DFT results

freestanding (101)-oriented tetragonal HfO<sub>2</sub> (P42/nmc) thin film with a thickness of 5 cation layers, indexed with a = 3.6 Å, b = 3.6 Å, c = 5.2 Å, coverage of 1 H<sub>2</sub>O per 45 Å² on each surface by r2SCAN+rVV10 (remark: not checked against measurements) → cation-plane spacing d(1–2), numbered from the outermost plane, mean of top and bottom 2.917 angstrom, cation-plane spacing d(2–3), numbered from the outermost plane, mean of top and bottom 2.931 angstrom
vacuum-separated Hf<sub>0.5</sub>Zr<sub>0.5</sub>O<sub>2</sub> (110) slab containing 5 cation layers and constructed from the monoclinic structure (space group P21/c), alternating Hf/Zr atomic layers, clean surfaces by r2SCAN+rVV10 (remark: not checked against measurements) → distance between cation planes 1 and 2, counting from the side with the higher vacuum potential 1.869 angstrom, distance between cation planes 2 and 3, counting from the side with the higher vacuum potential 1.602 angstrom, distance between cation planes 3 and 4, counting from the side with the higher vacuum potential 2.195 angstrom, distance between cation planes 4 and 5, counting from the side with the higher vacuum potential 1.310 angstrom
free-standing (011) slab of polar orthorhombic (Pca21) ZrO<sub>2</sub> with 8 cation layers, 1×2 slab, polar c axis, 3 added F⁻ at the positive face and as many F on O sites at the negative face per 76 Å² cell by r2SCAN+rVV10 (remark: not checked against measurements; it may have no barrier to the lower form; only metastable) → cation interlayer distance d_1,2, counted from the positive polar face 1.465 angstrom, cation interlayer distance d_2,3, counted from the positive polar face 1.897 angstrom, cation interlayer distance d_3,4, counted from the positive polar face 1.719 angstrom, cation interlayer distance d_4,5, counted from the positive polar face 1.780 angstrom, cation interlayer distance d_5,6, counted from the positive polar face 1.788 angstrom, cation interlayer distance d_6,7, counted from the positive polar face 1.823 angstrom